Calculated properties

We ran HSE06 on the neutral point defect V_Pd in rhombohedral Li2O6PdTe in R3 (40-atom cell) and found that its calculated largest spacing between adjacent energy levels near the Fermi level is 2.822 eV and its calculated energy gap between occupied and unoccupied states is 0.310 eV.
We ran HSE06 on La8Ge5Bi in I-4 and found that its density of electronic states g(E) within roughly 0.4 eV on either side of the Fermi level is 0.504 states/eV per atom.
We ran HSE06 on rhombohedral ordered In0.25Ga0.75P0.25As0.75 in R3m and found that its calculated Eg (direct) is 0.808 eV.
When the neutral point defect Zn_Se in tetragonal copper zinc aluminum selenide Cu2ZnAlSe4 in I-42m (32-atom cell) is calculated with r2SCAN+SOC, the density of electronic states g(E) within roughly 0.4 eV on either side of the Fermi level is 0.394 states/eV per atom.
When the point defect Ca_K in monoclinic potassium lithium thorium sulfide K2Li2ThS4 in C2/m (1 in 8) is calculated with DD-RSH-CAM (remark: doubtful: the k-mesh, or the interpolation on it, may be too coarse), the calculated largest spacing between adjacent energy levels near the Fermi level is 3.068 eV, the total magnetic moment per cell is 0.500 μB and the highest spin moment of any atom is 0.040 μB.
When Sc4PdGa3 in P4/mmm is calculated with PET-OMat-S (machine-learned potential), the lowest optical phonon frequency at Γ (imaginary shown as negative) is 73.56 1/cm.
When an isolated sheet of monoclinic ordered W0.5Mo0.5SSe in C2/m (3 layers) is calculated with HSEsol (remark: doubtful), the ionization energy is 5.13 eV.
We ran r2SCAN+SOC on orthorhombic InS2Se2Ta2(100) surface in Imm2 (5.1 Å film) (remark: doubtful: it includes the strain energy of another functional's geometry) and found that its E_surf is 0.89 J/m^2.
We ran r2SCAN+rVV10 on an isolated sheet of rhombohedral titanium zirconium tantalum selenide TiZrTaSe6 in R3 (1 layer) (remark: doubtful) and found that its density of electronic states g(E) within roughly 0.2 eV on either side of the Fermi level is 0.450 states/eV per atom.
We ran HSE06 on LuO3V perovskite(001) surface (10.3 Å film) and found that its net magnetization is 0.40 μ_B/atom.
When a neutral In vacancy (site 1 of 2) in TlIn4I5 in Immm (30-atom cell) is calculated with r2SCAN, the mean outward displacement of first-shell atoms from the defect site is 0.066 Å and the maximum displacement of a host atom from its unrelaxed position is 0.138 Å.
When hexagonal ordered TaW0.5Mo0.5P2(11-20) surface in P-6m2 (8.1 Å film) is calculated with PBEsol, the density of electronic states g(E) within roughly 0.2 eV on either side of the Fermi level is 0.832 states/eV per atom.
We ran MACE-MPA-0+D3(BJ) (machine-learned potential) on triclinic ordered K0.75Rb1.25PdSSe in P1 and found that its mean atomic volume is 26.4 Å³ per atom.
When the point defect Cs_Ba (9-fold site) in trigonal barium strontium platinum oxide Ba3SrPt2O9 in P-3m1 (1 in 6) is calculated with r2SCAN, the energy of substitution is 4.41 eV.
We ran PET-OMat-S (machine-learned potential) on orthorhombic beryllium mercury sulfide BeHgS2 in Pmn21 and found that its mean atomic volume is 19.7 Å³ per atom.
We ran r2SCAN on Hf substituting for Zn in ZnSnSb2 in I-42d (1 in 8) and found that its cell length a is 6.365 Å, its cell parameter along the c axis is 12.75 Å, its mean dopant-site bond length (CN = 4) is 2.780 Å and its change in cell volume per atom is 2.302 %.